First-principles data

H loss from cyclo[C(CH)CHCHCHCH]* to the surface, giving cyclo[C(C)CHCHCHCH]* + H*, on Rh(211) / harmonic transition-state theory on rev-vdW-DF2 (remark: this method missed its lab check on barriers) / log10 k_fwd (s⁻¹) at 200 °C 11.8 / log10 k_fwd (s⁻¹) at 300 °C 12.0 / log10 k_fwd (s⁻¹) at 400 °C 12.2 / log10 of the reverse reaction rate per site in s⁻¹ at unit coverages and 300 °C 7.6
the reaction HCl* → Cl* + H* on Ru(0001) precovered with 7.9 Cl per nm², 1.02 nm² cell / harmonic transition-state theory on r2SCAN+rVV10//rev-vdW-DF2 (remark: the same calculation in rev-vdW-DF2 missed its lab check on clean surfaces' barriers) / log10 k_fwd (s⁻¹) at 200 °C 8.3 / log10 k_fwd (s⁻¹) at 300 °C 8.9 / log10 k_fwd (s⁻¹) at 400 °C 9.4 / log10 of the reverse reaction rate per site in s⁻¹ at unit coverages and 300 °C 8.5 / log10 of the reactive sticking probability at 300 °C, assuming no blocking by the layer -3.9
Mo(110): SiH₃OC(CH₃)(CHC(CH₃)(O))* -> SiH₂OC(CH₃)(CHC(CH₃)(O))* + H* / harmonic transition-state theory on optB88-vdW//rev-vdW-DF2 (remark: the same calculation in rev-vdW-DF2 missed its lab check on barriers; a lower, chelated state may have been missed; it probably has a faster way to split) / log10 k_fwd (s⁻¹) at 200 °C 12.9 / log10 k_fwd (s⁻¹) at 300 °C 13.0 / log10 k_fwd (s⁻¹) at 400 °C 13.1
dissociation step Al(N(CH₃)₂)Cl_ads → Al(N(CH₃)₂)_ads + Cl_ads at the Al/Sc-terminated (111) face of Al₃Sc / harmonic transition-state theory on r2SCAN+rVV10//rev-vdW-DF2 (remark: the same calculation in rev-vdW-DF2 missed its lab check on barriers) / log10 k_fwd (s⁻¹) at 200 °C 8.6 / log10 k_fwd (s⁻¹) at 300 °C 9.5 / log10 k_fwd (s⁻¹) at 400 °C 10.2 / log10 of the reverse reaction rate per site in s⁻¹ at unit coverages and 300 °C 10.3
reaction Ir(Cp)* → Ir* + (Cp)* on Al/Ir-terminated IrAl(110) / harmonic transition-state theory on r2SCAN+rVV10//rev-vdW-DF2 (remark: the same calculation in rev-vdW-DF2 missed its lab check on barriers; DFT didn't follow the whole path) / log10 k_fwd (s⁻¹) at 200 °C -5.1 / log10 k_fwd (s⁻¹) at 300 °C -2.1 / log10 k_fwd (s⁻¹) at 400 °C 0.0 / log10 of the reverse reaction rate per site in s⁻¹ at unit coverages and 300 °C 8.8
PH(a) → H(a) + P(a) dissociation step on the Al/Co-terminated CoAl(110) facet / harmonic transition-state theory on rev-vdW-DF2 (remark: this method missed its lab check on barriers; the saddle is mainly another motion than the bond's breaking) / log10 k_fwd (s⁻¹) at 200 °C 8.9 / log10 k_fwd (s⁻¹) at 300 °C 9.7 / log10 k_fwd (s⁻¹) at 400 °C 10.2 / log10 of the reverse reaction rate per site in s⁻¹ at unit coverages and 300 °C 3.2
*CHOH → *HCO + *H over Ir(211) / harmonic transition-state theory on optB88-vdW//rev-vdW-DF2 (remark: the same calculation in rev-vdW-DF2 missed its lab check on barriers) / log10 k_fwd (s⁻¹) at 200 °C 7.7 / log10 k_fwd (s⁻¹) at 300 °C 8.7 / log10 k_fwd (s⁻¹) at 400 °C 9.4 / log10 of the reverse reaction rate per site in s⁻¹ at unit coverages and 300 °C 2.7
reaction Ti(CH3CH(CH3)O)2(NH2)* + H* → Ti(CH3CH(CH3)O)(NH2)* + CH3CH(CH3)OH* on N/Ti-terminated TiN(100) / harmonic transition-state theory on RPBE//rev-vdW-DF2 (remark: the saddle is only one stage's, and another may be higher; DFT didn't follow the whole path) / log₁₀(k_1/s⁻¹), forward step, per site with θ = 1 for each adsorbed reactant, T = 200 °C -2.5 / log₁₀(k_1/s⁻¹), forward step, per site with θ = 1 for each adsorbed reactant, T = 300 °C 0.2 / log₁₀(k_1/s⁻¹), forward step, per site with θ = 1 for each adsorbed reactant, T = 400 °C 2.2 / log10 of the reverse reaction rate per site in s⁻¹ at unit coverages and 300 °C 9.2
MoCl₅ + SiCl₃ → MoCl₄ + SiCl₄ reaction with all species adsorbed on the Si-terminated (112) surface of the tetragonal phase of MoSi₂ / harmonic transition-state theory on rev-vdW-DF2 (remark: this method missed its lab check on barriers; a lower path, on which other bonds change too, may exist; further bonds break past the saddle) / log₁₀(k_1/s⁻¹), forward step, per site with θ = 1 for each adsorbed reactant, T = 200 °C -2.2 / log₁₀(k_1/s⁻¹), forward step, per site with θ = 1 for each adsorbed reactant, T = 300 °C 0.4 / log₁₀(k_1/s⁻¹), forward step, per site with θ = 1 for each adsorbed reactant, T = 400 °C 2.2 / log10 of the reverse reaction rate per site in s⁻¹ at unit coverages and 300 °C 7.6
the reaction Zn(C2H5)(acac)* → Zn(acac)* + C2H5* on Ni(111), acac: acetylacetonate / harmonic transition-state theory on r2SCAN+rVV10//rev-vdW-DF2 (remark: the same calculation in rev-vdW-DF2 missed its lab check on barriers; no saddle, as the path falls straight to the products) / log10 k_fwd (s⁻¹) at 200 °C 7.9 / log10 k_fwd (s⁻¹) at 300 °C 8.6 / log10 k_fwd (s⁻¹) at 400 °C 9.1 / log10 of the reverse reaction rate per site in s⁻¹ at unit coverages and 300 °C 7.2 / log10 of the probability of reaction per surface impingement from the gas at 300 °C 0.0
elementary step CH₂CNCH* + * → CH₂CNC* + H* on RuAl(100) with Al termination / harmonic transition-state theory on RPBE//rev-vdW-DF2 (remark: the program warned about an electronic state; the barrier may be far too high, as the path may not begin at the reactant's lowest pose) / log10 k_fwd (s⁻¹) at 200 °C 0.3 / log10 k_fwd (s⁻¹) at 300 °C 2.7 / log10 k_fwd (s⁻¹) at 400 °C 4.4 / log10 of the reverse reaction rate per site in s⁻¹ at unit coverages and 300 °C 7.1
surface reaction CNH₂* → CNH* + H* on the Ni-terminated δ-Ni₂Si(100) surface (axes b < a < c) / harmonic transition-state theory on rev-vdW-DF2 (remark: this method missed its lab check on barriers) / log10 k_fwd (s⁻¹) at 200 °C 4.4 / log10 k_fwd (s⁻¹) at 300 °C 6.1 / log10 k_fwd (s⁻¹) at 400 °C 7.3 / log10 of the reverse reaction rate per site in s⁻¹ at unit coverages and 300 °C 2.3